Calculated properties

crystal, symmetry, case, method, result
ZnBaSi, I4₁md, -, r2SCAN, shear modulus μ 27.6 GPa; E 69.3 GPa
ZnBi₂O₅, Pbca, -, HSE06, calculated direct band gap 1.40 eV; bandgap calculated with spin–orbit coupling (SOC) 1.40 eV
ZnBe4S5, Cmc21, -, r2SCAN, calculated direct band gap 4.37 eV
Ta3Ga2C2, P-3m1, "(0001) surface, slab: large", RPBE, RPBE-calculated adsorption energy E_ads for CO -0.57 eV
ScMn5Ga7, Imm2, (001) surface, r2SCAN, hydrogen adsorption energy calculated with the r²SCAN functional -0.50 eV; chlorine adsorption energy calculated with the r²SCAN functional -1.74 eV; E_ads(H) − E_ads(Cl) (r2SCAN) 1.24 eV
hexagonal magnesium boron nitride, -, -, r2SCAN, E_f -1.04 eV per atom
PaCu₃BaSe₅, C2/m, -, r2SCAN, net magnetic moment μ 0.00 μB/atom
Pt₃K₂Ge₄ (001) surface, I4/mmm, -, r2SCAN+rVV10, work function φ 1.77 eV